- B1 CaO: r²SCAN calculated electronic band gap 4.20 eV; vs experiment: band gap = 6.9 eV (direct, from optical data)
- orthorhombic Y2W3O12: HSE06 total magnetic moment per atom 0.00 Bohr magnetons per atom
- Ag2ZnGeTe4 (I-4): AMSET (on HSE06's bands) electron mobility in the photodiode 1848.3 cm²/(V s), μ_p in the photodiode 237.4 cm²/(V s)
- CsSb2F7 (101) (C2/c): r²SCAN surface energy γ 0.16 J/m²
- Na3Mn4Te6 (C2/m): r²SCAN atomic volume 30.3 Å³/atom
- LiPrIn2 (Cmcm): r2SCAN+rVV10 atomic volume 24.6 Å³/atom
- pseudowollastonite-type SrSiO3: DD-r2SCANH with spin-orbit coupling calculated electronic band gap 8.60 eV
- MgTiV(PO4)3 (R3c), temperature: 300: Boltzmann equation in the hybrid HSE06 HSE06-BTE average phonon linewidth normalized by frequency at 300 K 2.32 %, ratio of coherences' conductivity κ_C to total lattice thermal conductivity at 300 K (Boltzmann equation, HSE06) 21.52 %